Computed values

formula  symmetry  system  method  remark  E_surf [J m-2]
triclinic Cl6Cu2Ga2Hg3S2(10-2)  P-1  -  DFT (r2SCAN)  -  0.09
rhombohedral AlB4Mg2O(01-12)  R-3m  -  DFT (r2SCAN)  -  1.91
rhombohedral BeN2Th(01-12)  R-3m  -  r2SCAN+rVV10  -  0.98
trigonal HfNb5(11-20)  P-3m1  -  r2SCAN+rVV10  -  2.38
NaSrCaGeN3  C2/c  (001) surface  DFT (r2SCAN)  -  0.73
chalcopyrite AgTe2Tl(101)  -  -  r2SCAN+rVV10  -  0.36
Ac2O2Te  I4/mmm  (105) surface  r2SCAN+rVV10  -  0.91
monoclinic O6SnTi2(101)  C2/m  -  DFT (r2SCAN)  -  0.92
HgCd3Se4  P-43m  (100) surface  r2SCAN+rVV10  -  0.42
BaY3(O2)F9  P-6m2  (10-10) surface  r2SCAN+rVV10  perhaps lowered by a distortion  0.82
orthorhombic AlLi2Mg12O16Sc(001)  Pmmm  -  r2SCAN+rVV10  -  1.22
rhombohedral Al3Li(10-17)  R-3m  -  DFT (r2SCAN)  -  0.79
hexagonal BiSe2W(0001)  P-6m2  -  r2SCAN+rVV10  -  0.17
triclinic Al4O11Y4(112)  P1  -  DFT (r2SCAN)  may be polar  1.57
triclinic BC2ClF12O2(001)  P1  -  r2SCAN+rVV10  -  0.08
orthorhombic Al5HfSiZr(001)  Imm2  -  DFT (r2SCAN)  -  1.65
monoclinic F2NaNbO2(100)  P2_1  -  DFT (r2SCAN)  -  0.33
orthorhombic AlFeN2(110)  Pna2_1  -  DFT (r2SCAN)  -  2.04
HfZrOs2  Fm-3m  (100) surface  DFT (r2SCAN)  -  2.82
rhombohedral Fe2LiO8Rh3(0001)  R-3m  -  r2SCAN+U  may be polar  0.96
orthorhombic KNa5O6(120)  Amm2  -  DFT (r2SCAN)  -  0.54
tetragonal AuCaSi3(112)  I4mm  -  DFT (r2SCAN)  -  0.78
monoclinic O7SnTi3(110)  P2_1/m  -  DFT (r2SCAN)  -  0.57
hexagonal La4O13Si3Yb(0001)  P6_3  -  DFT (r2SCAN)  may be polar  1.26